First-principles data

| compound | symmetry | system | method | remark | result |
|---|---|---|---|---|---|
| GeTiO4 | Cc | -2% biaxial strain parallel to (100) | GW (G0W0 from r²SCAN) | doubtful: the step to a band edge, which was taken from another method's bands, may not hold here | calculated minimum direct band gap 7.076 eV |
| WSnO4 | Pnna | +0.5% biaxial strain parallel to (001) | GGA-PBEsol | - | lowest zone-center optical phonon frequency (negative if imaginary) 27.79 cm⁻¹ |
| GeScSbSe | P3m1 | - | DFT-LDA | doubtful: the gap is so narrow that the bands may be inverted | CBM effective mass 1.33 m_0 |
| KSmSe2 | R-3m | pressure: 1 GPa | GGA-PBEsol | - | change in cell volume -2.768 % |
| ordered Na0.5Li0.5MgI3 | Cm | - | r2SCAN meta-GGA | - | lowest zone-center optical phonon frequency (negative if imaginary) 25.92 cm⁻¹; ε∞ (isotropic average) 3.301; mean long-wavelength refractive index 1.817 |
| HgSiN2 | I-42d | - | PET-OMAD-S (machine-learned potential) | - | atomic volume 12.1 Å³ per atom |
| Ba3Mg3Sb2AsH3 | R3 | - | HISS | - | calculated bandgap energy 2.59 eV |
| YScGe2 | Amm2 | - | r²SCAN+SOC | - | formation energy per atom -0.93 eV/atom |